DFT results

When Os_Al in α-aluminum(III) oxide (total magnetic moment 2 μB for q = +1 and 1 μB for q = 0) is calculated with HISS (remark: this method missed its lab check), the (1+/0) defect level above the top of the valence band is 4.06 eV and the (1+/0) defect level below the bottom of the conduction band is 5.38 eV. We ran r2SCAN on O solute atom at a CSL interface of Cu(111) and Ru(0001) (most stable solute site, one solute atom every 0.72 nm², 13:12 match of surface cells, rotated 16.1°, Ru strained -2.7% and -2.7% in-plane) (remark: an idealized interface, with no sites tried inside the Ru) and found that its distance from the O solute to the nearest Cu atom is 2.00 Å, its distance from the O solute to the nearest Ru atom is 2.00 Å, its Bader charge on the O solute atom is -1.05 e and its Voronoi atomic volume of segregated O is 8.9 Å³. When a gain peak (mostly the antisymmetric Si-H stretch of SiH3 bonded to Si) in the infrared difference spectrum (after less before, reacting groups only, field normal to the surface, 20 cm-1 line width) of the step SiH4(g) → SiH3* + H* (at the two atoms of one dimer (bare Si and bare Si)) on clean, 2×1-reconstructed (001) face of silicon (simulation cell of 2.4 nm²) is calculated with r²SCAN+rVV10 (remark: the product may have lower forms), the vibrational frequency in the harmonic approximation is 2219 cm^-1. When Cl_i in rhombohedral barium metatitanate is calculated with r²SCAN with HSE06 band edges (remark: a lower state may be missing; the guest may have taken a host atom's site; the host's gap is unsure; the carriers probably lie mostly on the host's atoms), the (1+/1-) defect level above the top of the valence band is 2.70 eV and the (1+/1-) defect level below the bottom of the conduction band is 1.26 eV. We ran HSE06 + Boltzmann transport with a constant relaxation time on antiperovskite CSc3Sn (r2SCAN-relaxed structure) (remark: the same calculation in r2SCAN missed its lab check on Hall coefficients for a constant mean free path) and found that its 295 K ordinary Hall coeff. (low field, − for electrons, + for holes) is -4.03 ×10⁻¹⁰ m³/C. We ran HSE06 on r²SCAN+rVV10 geometries on an SnS-type monolayer of SnTe (at +2% biaxial strain, relaxed from a polar start) (remark: not checked against measurements) and found that its 2D in-plane polarisation is 260 pC/m and its metal-ion effective charge averaged over its polar off-centering is 5.6 e. We ran transition-state theory on optB88-vdW//r²SCAN+rVV10 on the reaction H2 → H* + H* on bare NiSi(010) slab cut from the Pnma cell with b as its shortest edge (surface cell area 1.13 nm², p = 10 Pa) (remark: r2SCAN+rVV10 missed its lab check on barriers; the slab has a lower form) and found that its Arrhenius activation energy Ea with the adsorbed state as initial state, T = 250 °C is 0.36 eV, its log10(k/s⁻¹) from the adsorbed state at 250 °C is 9.4, its log10(k_rev/s⁻¹) at 250 °C is 11.4 and its log10 γ (γ = reaction probability per collision) at 250 °C is -5.4. When an O atom (bonded to 2 In and 1 Ga; to 2 In, 1 Ga and 1 Zn without the defect; 3.52 Å from the defect) at an O vacancy (charge +2; the missing O was bonded to 1 In and 3 Zn; nearest metals In at 2.0 Å, Zn at 2.0 Å, Zn at 2.3 Å, Zn at 3.1 Å and Zn at 3.2 Å) in a-InGaZnO4 at a low density of 4.75 g/cm³ is calculated with LAK on r²SCAN geometries (remark: such values missed their lab check; a learned potential made the glass), the NQCC C_Q for ¹⁷O is 4.21 MHz. When the reaction SiH2Cl2(g) → SiH2Cl* + Cl* (dissociative adsorption) at the two atoms of one dimer (bare Si and bare Si) on otherwise H-covered Si(001)-2×1, with one Ge atom in the nearest like top site that isn't bonded to the site (2.36 nm² cell) is calculated with HSE06-D3(BJ)//r²SCAN+rVV10 with a ωB97M-V cluster correction (remark: r2SCAN+rVV10 missed its lab check on barriers), the activation barrier from the adsorbed state is 0.10 eV, the TS energy vs. separated reactants is -0.43 eV, the reverse activation energy is 1.98 eV and the overall activation energy, largest rise from any state to a later one is 0.10 eV. When one indium atom incorporated on the tantalum sublattice of Al3Ta at 1.3 Å below the aluminum-terminated (110) face (In shifts off the site during geometry optimization) is calculated with RPBE on rescaled rev-vdW-DF2 geometries (remark: the same calculation in rev-vdW-DF2 missed its lab check on pure metals), the formation energy of substitutional In at the Ta site relative to InH3(g) − 3/2 H2(g) and Ta(s) is -0.24 eV and the energy of segregation from the corresponding site 4.0 Å deep to this site (negative if favorable) is -1.08 eV. When one He atom in organosilicate glass (SiCOH) with CH2 as a quarter of its bridges (modelled as Si32C16O48H32) (at one cell's lowest site, centred 3.18 Å from the nearest atom of the undisturbed glass, closest contact He to O 3.17 Å) is calculated with r²SCAN+rVV10 (remark: not checked against measurements; the glass is a bond-switching model), the solution energy E_sol (gas-phase reference, negative = bound) is -0.03 eV and the zero-point energy correction to the solution energy is 0.01 eV. When zinc blende AlN with Gd on 33.3% of the cation sites (stress-free, one quasi-random Al32Gd16N48 cell) is calculated with r2SCAN (remark: the same calculation in HSE06 missed its lab check; 4f levels left out), the calculated electronic band gap (counting any defect levels) is 2.9 eV. We ran ωB97M-V//r²SCAN+rVV10 with a CCSD(T) cluster correction on the reaction SiHCl3(g) + H* → SiHCl2* + HCl(g) (exchange with a surface group; the two bonds swap partners) at a surface Ge atom on Ge(110):H (surface supercell of 1.36 nm²) (remark: not checked against measurements) and found that its adsorption energy of the reactant before it reacts (negative values mean binding) is -0.31 eV, its reaction energy after desorption of the gaseous product, relative to the separated reactants is 0.57 eV, its product-complex energy relative to the separated reactants (products adsorbed, not yet desorbed) is 0.35 eV and its desorption energy of the volatile product is 0.22 eV. When N on O's site in wurtzite BeO (P63mc) (charge -1, no free-carrier scattering, 1e20 defects/cm³, averaged over directions) is calculated with r²SCAN + T-matrix and Boltzmann transport (remark: this method missed its lab check on dopants that give free carriers; the defect's scattering is probably a little low; the change in the bonds probably reaches beyond the atoms calculated), the loss of lattice thermal conductivity (LTC) at 300 K is 16 % and the increase in inverse thermal conductivity at 300 K is 0.53 m K/kW. When Ge on Si's site next to a vacancy of N in beta-Si3N4 (P63/m) (on the N site with 3 Si neighbours at a mean 1.73 Å, net spin 0 μB at charge +3 and 1 μB at charge +2) is calculated with DD-r²SCAN (remark: one charge is never the lowest (negative U); such values missed their lab check), the relaxation energy in charge state +3, from the equilibrium geometry of charge state +2 is 1.64 eV and the relaxation energy in charge state +2, from the equilibrium geometry of charge state +3 is 2.30 eV. When gaseous SnEt2 is calculated with PBE0-D3(BJ), the dipole moment is 0.56 D, the HOMO eigenvalue is -5.76 eV, the calculated HOMO/LUMO gap, ΔEH-L is 3.44 eV, the zero point energy is 334.3 kJ mol⁻¹, the S°_298 is 382 J/(mol K) and the harmonic ν̃ of the most intense IR band is 3027 cm^-1. We ran ωB97M-V//PBE0-D3(BJ) on the gas-phase reaction Ru(thd)2 → Ru(thd) + thd (thd: 2,2,6,6-tetramethyl-3,5-heptanedionato) (remark: not checked against measurements; a ground state's spin is unsure) and found that its bond dissociation enthalpy (BDE) at 298 K is 446.1 kJ mol⁻¹, its G(products) − G(reactants) at 298 K and 1 bar is 376 kJ mol⁻¹, its G(products) − G(reactants) at 500 K and 1 bar is 325 kJ mol⁻¹ and its G(products) − G(reactants) at 700 K and 1 bar is 276 kJ mol⁻¹. When bulk SnO2 (P42/mnm) in which Se substitutes for 2.08 mol% of the O (dopant density 1.1×10²¹ cm⁻³) (periodic array of neutral dopants, at the undoped r2SCAN lattice, site symmetry m, no spin-orbit coupling) is calculated with LAK on r²SCAN geometries (remark: not checked against measurements), the calculated band gap of the pristine host is 2.197 eV. When the gas-phase dissociative ionization e⁻ + GeH2Me2 → GeHMe2 + H⁺ + 2 e⁻ is calculated with ωB97M-V//ωB97X-D3(BJ) (remark: not checked against measurements), the thermochemical threshold Eth(0 K) is 17.04 eV. We ran PBEsol on the B step (close-packed, with a triangular microfacet) on the N-ended (111) surface of TiN (Fm-3m) (unreconstructed, one layer high, from the vicinal (332) surface with terraces 13.8 Å wide, lowest-energy edge termination in PBEsol at midway chemical potentials, whose least coordinated atom is N with 3 neighbours, with 0.67 fewer N atoms per period than the crystal and its terraces would have) (remark: such dipoles came out smaller than the few measured ones) and found that its electric dipole moment of one repeat length of step (positive for work function change ΔΦ < 0) is 1.575 D. We ran ωB97M-V//r²SCAN+rVV10 on the etch reaction GaF3(s) + Hhfac(g) → GaF2(hfac)(g) + HF(g) of GaF3 bulk phase (R-3c) (remark: only r2SCAN+rVV10 has a lab check's verdict) and found that its overall energy of reaction per atom etched is 1.92 eV. We ran scalar-relativistic CCSD(T) on the Ar + Rb system (two neutral atoms in free space) (lowest potential curve found, separated-atom asymptote set to zero) (remark: not checked against measurements) and found that its pair potential V(r) at r = 1.5 Å is 27.92 eV, its pair potential V(r) at r = 1.6 Å is 20.56 eV, its pair potential V(r) at r = 1.8 Å is 11.00 eV, its pair potential V(r) at r = 2 Å is 5.742 eV, its pair potential V(r) at r = 2.2 Å is 2.933 eV and its pair potential V(r) at r = 2.4 Å is 1.478 eV. When the reaction HCl(g) → HCl(surface, split or whole) on initially clean m-HfO2(-111) with an adsorbed HCl density of 3.1 × 10¹⁴ cm⁻² (cell area 1.31 nm²) is calculated with HSE06//r²SCAN+rVV10 (remark: not checked against measurements; a rebuilt layer, which a real surface needn't reach), the mean energy of reaction for building up this coverage from zero is -1.68 eV and the ΔEr averaged over the coverage interval starting at 1.5 nm⁻² and ending at this coverage is -1.53 eV. We ran r²SCAN+rVV10 on the polar Pca2₁ phase of HfO2 with 3.12 cat.% Co and compensating vacancies on 1.56% of O sites (zero external stress, one Hf31CoO63 SQS supercell, one domain, index 1 for the long axis and 3 for the polar axis, pointing along P relative to fluorite) (remark: not checked against measurements) and found that its piezoelectric tensor element e33 is -1.28 C/m2, its piezoelectric tensor element e31 is -1.46 C/m2, its piezoelectric tensor element e32 is -1.45 C/m2, its piezoelectric tensor element e15 is -0.23 C/m2 and its piezoelectric tensor element e24 is 0.60 C/m2. We ran optB88-vdW//rev-vdW-DF2 on the CH3C(CH2)CH2 adsorbate on the Al/Ni-terminated NiAl(110) facet (remark: the same calculation in rev-vdW-DF2 missed its lab check) and found that its E_f (vs. CH4(g), H2(g)) is 3.27 eV. We ran harmonic transition-state theory on rev-vdW-DF2 on *Si2H6 → *SiH3SiH2 + *H on NbSi2(10-12) (Si-terminated) (remark: this method missed its lab check on barriers; it probably has a faster way to split) and found that its lg(k_fwd/s⁻¹) at 200 °C is 13.0, its lg(k_fwd/s⁻¹) at 300 °C is 13.1, its lg(k_fwd/s⁻¹) at 400 °C is 13.1, its common logarithm of the rate constant of the back reaction in s⁻¹ per site, at 300 °C and unit coverages is 5.1 and its log10 of the reactive sticking probability at 300 °C is 0.0. We ran ωB97M-V//ωB97X-D3(BJ) on the reaction FeCl2(CO)2(g) + e⁻ → FeCl2(CO)⁻(g) + CO(g) (remark: not checked against measurements) and found that its thermochemical threshold Eth(0 K) is -1.76 eV. When gaseous IrMe(CO) (name: carbonyl(methyl)iridium) is calculated with ωB97M-V without VV10//ωB97X-D3(BJ) (remark: not checked against measurements), the mean electronic polarisability at zero frequency is 10.5 Å³. We ran ωB97M-V//ωB97X-D3(BJ) on the gas-phase dissociative electron attachment e⁻ + RuCp(dmpd) → Ru(dmpd)⁻ + Cp (dmpd: 2,4-dimethylpentadienyl) (remark: not checked against measurements) and found that its thermochemical threshold Eth(0 K) is 4.87 eV. When MoO2Cl adsorbed on Mo(321) is calculated with optB88-vdW//rev-vdW-DF2 (remark: the same calculation in rev-vdW-DF2 missed its lab check on binding energies), the ΔG_ads (harmonic approximation, 200 °C, 10 Pa) is -5.11 eV, the ΔG_ads (harmonic approximation, 300 °C, 10 Pa) is -4.80 eV and the ΔG_ads (harmonic approximation, 400 °C, 10 Pa) is -4.51 eV. We ran HSEsol on S_O in baddeleyite (zirconium(IV) oxide) (ground-state structure at each charge state q) (remark: the supercell may bias an open shell's anisotropy; not checked against measurements) and found that its change in formation energy per unit tensile biaxial strain in the (001) plane for charge state -1 with the Fermi level at the valence band maximum is -294 meV/% and its strain sensitivity of the charged-state formation energy at the VBM, q = -1, uniaxial tensile stress along [100], signed per unit tensile strain is -54 meV/%. When the gas-phase dissociation Al(CH2tBu)Cl2 → Al(CH2tBu)Cl + Cl is calculated with PBE0-D3(BJ)//ωB97X-D3(BJ) (remark: not checked against measurements), the 0 K bond dissociation energy is 4.95 eV.